PBEsol gives hexagonal nickel(II) sulfide (under uniaxial strain of -2.4% in the [1$\bar{1}$00] direction, other dimensions fixed) a mean distance to the nearest neighbour of 2.304 Å, a shortest distance from Ni to its first shell of neighbours of 2.304 Å and a longest distance from Ni to its first shell of neighbours of 2.537 Å.

PBEsol gives CaGa$_{2}$ [R$\bar{3}$m, #166] (constrained to the CaSi$_{2}$ lattice) a mean distance to the nearest neighbour of 2.670 Å and a mean distance from the Ga site to its 3 nearest neighbours of 2.517 Å.

PBEsol gives CsCl-type CoGa (constrained to the CoAl lattice) a mean distance to the nearest neighbour of 2.444 Å and a mean distance from the Ga site to its 8 nearest neighbours of 2.444 Å.

PBEsol predicts that ScRu [Pm$\bar{3}$m, #221] (constrained to the ScAg lattice) has a mean distance to the nearest neighbour of 2.930 Å and a mean distance from the Ru site to its 8 nearest neighbours of 2.930 Å.